Computed values

GaHfGe (010) surface (space group Cmcm); RPA, on RPBE's structures; adsorption energy of CO in the random phase approximation: -0.92 eV
BeHfSi (11-20) surface (space group P63/mmc); RPA, on RPBE's structures; adsorption energy of CO in the random phase approximation: -1.16 eV
RhDyH2 (101) surface (space group P4/mmm); RPA, on RPBE's structures; adsorption energy of CO in the random phase approximation: -1.22 eV
AlNb4C3 MAX phase (0001) surface; RPA, on RPBE's structures; adsorption energy of CO in the random phase approximation: -1.85 eV
Rh7La2 (0001) surface (space group R-3m); RPA, on RPBE's structures; adsorption energy of CO in the random phase approximation: -1.92 eV
HfTaN (space group P4/nmm), (001) surface, sites: 2; RPA, on RPBE's structures; adsorption energy of CO in the random phase approximation: -0.57 eV
ZrS3 (001) surface (space group P21/m), sites: 1; the study of adsorption in the RPA (on RPBE's orbitals and r2SCAN+rVV10's structures); adsorption energy of CO in the random phase approximation: -0.10 eV
Rh2SnSb (space group Pmc21), (110) surface; RPA, on RPBE's structures; adsorption energy of CO in the random phase approximation: -0.99 eV
Au4Pd7Ce (001) surface (space group P-1); RPA, on RPBE's structures; adsorption energy of CO in the random phase approximation: -1.00 eV
GaMg2BaSi (112) surface (space group I4mm); RPA, on RPBE's structures; adsorption energy of CO in the random phase approximation: -0.23 eV
GaNi2Ge3 (0001) surface (space group R3m), sites: 2; RPA, on RPBE's structures; adsorption energy of CO in the random phase approximation: -0.11 eV
tetragonal Ta5Si3 (110) surface; RPA, on RPBE's structures; adsorption energy of CO in the random phase approximation: -2.63 eV
Al3Hf3C5 (0001) surface (space group P63/mmc); RPA, on RPBE's structures; adsorption energy of CO in the random phase approximation: -1.41 eV
Ti8ON3 (11-1) surface (space group C2/m); RPA, on RPBE's structures; adsorption energy of CO in the random phase approximation: -2.34 eV
B2 RhGa (space group Pm-3m), (110) surface, sites: 1; RPA, on RPBE's structures; adsorption energy of CO in the random phase approximation: -1.35 eV
Zr2NTe (space group P63/mmc), (0001) surface, sites: 2; RPA, on RPBE's structures; adsorption energy of CO in the random phase approximation: -2.08 eV